| Formula | Case | Functional | Remark | ¹¹⁵In nuclear quadrupole coupling constant (C_Q) [MHz] |
|---|---|---|---|---|
| amorphous In2O3 | In atom (bonded to 5 O and 1 H; to 5 O without the defect; 2.03 Å from the defect) at interstitial H (charge -1; as H on metal; nearest metals In at 1.8 Å, In at 2.0 Å, In at 2.5 Å, In at 3.3 Å and In at 3.7 Å) | HSE06 on r2SCAN geometries | such values missed their lab check, which had only other elements; a learned potential made the glass; usually not the lowest form at this charge | -165 |
| InGaZnO4 in the amorphous phase | In atom (bonded to 6 O; 3.52 Å from the defect) at an O vacancy (charge +2; the missing O was bonded to 2 In, 1 Ga and 1 Zn; nearest metals Ga at 2.2 Å, Zn at 2.4 Å, In at 2.4 Å, In at 3.0 Å and Zn at 3.4 Å) | HSE06 on r2SCAN geometries | such values missed their lab check, which had only other elements; a learned potential made the glass | -155 |
| amorphous In-Ga-Zn oxide (In:Ga:Zn = 2:2:1) | In atom (bonded to 5 O at 2.04 to 2.33 Å), defect-free, quenched sample 6 | HSE06 on r2SCAN geometries | such values missed their lab check, which had only other elements; a learned potential made the glass | -247 |
| amorphous InGaZnO_x (In/Ga/Zn molar ratio 1/2/1) | In atom (bonded to 5 O at 2.08 to 2.27 Å), pristine, quenched model 3 | r2SCAN with semicore states | such values missed their lab check, which had only other elements; a learned potential made the glass; the sign means little, as η is near 1 | 118 |